Computed values

Compound	Symmetry	System	Functional	Remark	Δρ⊥/ρ0 (orbital, averaged over three axes, Bλ = 100 T·nm) [%]	Δρ⊥/ρ0 (orbital, averaged over three axes, Bλ = 1000 T·nm) [%]	Orbital Δρ/ρ (B ∥ I, three-axis average, Bℓ = 100 T nm) [%]	Orbital Δρ/ρ (B ∥ I, three-axis average, Bℓ = 1000 T nm) [%]
hexagonal LaIr3Ge2	P6/mmm	r2SCAN structure	LAK + Boltzmann transport with a constant mean free path	not checked against measurements	2.1	33	0.61	10
tetragonal CaPb	P4/mmm	r2SCAN structure	LAK + Boltzmann transport with a constant mean free path	not checked against measurements; the lattice has imaginary phonons at 295 K in one or more functionals	1.3	29	0.37	10
tetragonal BaIr2B2	I4/mmm	r2SCAN structure	LAK + Boltzmann transport with a constant mean free path	not checked against measurements	1.3	49	0.39	9.9
CsCl-type CaPd	Pm-3m	r2SCAN structure	r²SCAN+SOC + Boltzmann transport with a constant mean free path	not checked against measurements	1.1	40	0.049	0.60
tetragonal SrPd2Ge2	I4/mmm	r2SCAN structure	HSE06 + Boltzmann transport with a constant mean free path	not checked against measurements	1.4	36	0.78	17
orthorhombic Nb4V2Si5	Ibam	r2SCAN structure, axes c < a < b	r²SCAN + Boltzmann transport with a constant mean free path	not checked against measurements	5.5	100	2.6	30
β1-Mg3In	-	r2SCAN structure	PBEsol + Boltzmann transport with a constant mean free path	not checked against measurements	7.7	110	4.4	49
Pt13In9	C2/m	r2SCAN structure, axes b < c < a	r²SCAN + Boltzmann transport with a constant mean free path	not checked against measurements	3.9	83	2.0	29
hexagonal LuAuGe	P63mc	r2SCAN structure	HSE06 + Boltzmann transport with a constant mean free path	not checked against measurements	2.5	130	0.46	10
cubic LiPt7	Fm-3m	r2SCAN structure	r²SCAN+SOC + Boltzmann transport with a constant mean free path	not checked against measurements	2.4	53	1.5	38
LaAuBi2	P4/nmm	r2SCAN structure	PBEsol + Boltzmann transport with a constant mean free path	not checked against measurements; without dispersion, so weakly bound layers or chains may lie too far apart	3.6	93	1.7	26
tetragonal TaGa3	I4/mmm	r2SCAN structure	r²SCAN + Boltzmann transport with a constant mean free path	not checked against measurements	3.8	97	1.2	11
MgIr2	P63/mmc	r2SCAN structure	PBEsol + Boltzmann transport with a constant mean free path	not checked against measurements	2.6	44	1.1	15
tetragonal BaZn2Si2	I4/mmm	r2SCAN structure	r²SCAN + Boltzmann transport with a constant mean free path	not checked against measurements	3.6	69	2.2	25
YAgSi	P-62m	r2SCAN structure	LAK + Boltzmann transport with a constant mean free path	not checked against measurements	3.5	140	1.1	20
hexagonal MgGa2	P63/mmc	r2SCAN structure	HSE06 + Boltzmann transport with a constant mean free path	not checked against measurements	2.1	57	0.64	11
TiAs	P63/mmc	r2SCAN structure	HSE06 + Boltzmann transport with a constant mean free path	not checked against measurements	3.0	68	1.6	23
monoclinic Bi4I	C2/m	r2SCAN structure, axes b < c < a	LAK + Boltzmann transport with a constant mean free path	not checked against measurements; without dispersion, so weakly bound layers or chains may lie too far apart	4.3	97	2.9	53
tetragonal AuTl2	I4/mcm	r2SCAN structure	LAK + Boltzmann transport with a constant mean free path	not checked against measurements	3.4	80	1.5	20
CaPdAl	Pbcm	r2SCAN structure, axes c < a < b	PBEsol + Boltzmann transport with a constant mean free path	not checked against measurements	2.1	54	0.71	14
FeSi-type AuBe	-	r2SCAN structure	PBEsol + Boltzmann transport with a constant mean free path	not checked against measurements	1.9	62	0.89	23
tetragonal LiAg	I41/amd	r2SCAN structure	HSE06 + Boltzmann transport with a constant mean free path	not checked against measurements; the lattice has imaginary phonons at 295 K in one or more functionals	0.90	26	0.50	17
Cu4Al	P213	r2SCAN structure	HSE06 + Boltzmann transport with a constant mean free path	not checked against measurements	2.3	49	0.93	16
CaPt5	P6/mmm	r2SCAN structure	PBEsol + Boltzmann transport with a constant mean free path	not checked against measurements	2.5	52	0.91	13